Simulation summary

## α-tellurium dioxide, gold at an interstitial site (Au_i)
r2SCAN results
remark: this charge state isn't settled
net atomic charge of Au from Bader analysis, defect charge state -3: -0.24 e

## monoclinic tungsten trioxide in P21/c, #14, gold at an interstitial site (Au_i)
r2SCAN results
remark: this charge state isn't settled
net atomic charge of Au from Bader analysis, defect charge state +4: 1.45 e
net atomic charge of Au from Bader analysis, defect charge state +3: 1.23 e
net atomic charge of Au from Bader analysis, defect charge state +1: 0.67 e

## monoclinic ordered Sc0.125Al0.875N in Cm, #8, aluminum-site gold (Au_Al), chemically ordered alloy, 2a site, 4 N neighbors, mean bond length 1.91 Å
r2SCAN results
net atomic charge of Au from Bader analysis, defect charge state +1: 0.72 e
net atomic charge of Au from Bader analysis, defect charge state -1: 0.27 e
net atomic charge of Au from Bader analysis, defect charge state -2: 0.01 e

## α-bismuth selenide, bismuth-site gold (Au_Bi)
r2SCAN+rVV10 results
net atomic charge of Au from Bader analysis, defect charge state +2: 0.19 e
net atomic charge of Au from Bader analysis, defect charge state 0: 0.21 e
net atomic charge of Au from Bader analysis, defect charge state -2: 0.01 e